First-principles data

KOH·2H2O (space group P4mm, #99)
functional: hybrid DFT (HSE06)
theoretical band gap: 6.8 eV

Li4Rh7As6 (space group Im-3m, #229)
functional: DFT (PBE)
theoretical band gap: 0.0 eV

defect chalcopyrite cadmium gallium telluride
functional: DFT (PBE)
theoretical band gap: 1.1 eV

TiBeAs (space group P4/nmm, #129)
functional: r2SCAN+rVV10
theoretical band gap: 0.0 eV

LiBr (space group P63/mmc)
functional: DFT (r2SCAN)
theoretical band gap: 5.8 eV
expt.: LiBr (rock salt, Fm-3m): band gap 7.6 eV (mostly low-temperature values)

BaPbHgF6 (space group Imm2, #44)
functional: hybrid DFT (HSE06)
theoretical band gap: 4.3 eV

GdTaOs2 (space group Fm-3m, #225)
functional: DFT (r2SCAN)
theoretical band gap: 0.0 eV

SiHS (space group I41, #80)
functional: hybrid DFT (HSE06)
theoretical band gap: 4.1 eV

ordered Cs0.5Rb0.5Au (space group C2/c, #15)
functional: hybrid DFT (HSE06)
theoretical band gap: 1.7 eV

LuNiO3 (lutetium nickelate) (space group P21/c, #14)
functional: hybrid DFT (HSE06)
theoretical band gap: 1.8 eV

Ba2CrRuO6 (space group Fm-3m, #225)
functional: r2SCAN+rVV10
theoretical band gap: 0.8 eV

Na5Nb2Se8I5 (space group P1, #1)
functional: r2SCAN+rVV10
theoretical band gap: 1.1 eV

CrCo (space group P4/mmm)
functional: DFT (PBE)
theoretical band gap: 0.0 eV

Cs2Zn3SnP4 (space group Cm, #8)
functional: HSEsol
theoretical band gap: 0.7 eV

BaAgSb (space group P63/mmc, #194)
functional: DFT (PBE)
theoretical band gap: 0.1 eV

Li2MgSnSe4 (space group P2/m, #10)
functional: r2SCAN+rVV10
theoretical band gap: 0.1 eV
expt.: Li2MgSnSe4 (orthorhombic): band gap 2.62 eV